Calculated properties

Au at the Σ17 (530)[001] symmetric tilt boundary in bcc Mo, A = 0.87 nm² per solute | RPBE (remark: the same calculation in r2SCAN missed its lab check) | ΔE_seg for the most stable segregation site, bulk Mo substitutional reference (negative = attractive) -1.04 eV